Calculated properties

tetragonal RuNb5 (P4/mmm, #123) by HSE06 → wavenumber of the lowest-lying optical phonon at the Brillouin zone centre (negative if imaginary) 84.38 1/cm
monoclinic Be2Li3NaS4 (Cm, #8) by PET-OMAD-S (machine-learned potential) → wavenumber of the lowest-lying optical phonon at the Brillouin zone centre (negative if imaginary) 82.41 1/cm
orthorhombic Ta2AlLuO8 (Imm2, #44) by r²SCAN → wavenumber of the lowest-lying optical phonon at the Brillouin zone centre (negative if imaginary) 56.03 1/cm, average κ_L at 300 K 4.531 W m-1 K-1, average κ_L at 300 K (isotopically pure) 4.532 W m-1 K-1
trigonal GaIn2NSb2 (P3m1, #156) by MACE-MPA-0 (machine-learned potential) → wavenumber of the lowest-lying optical phonon at the Brillouin zone centre (negative if imaginary) 20.25 1/cm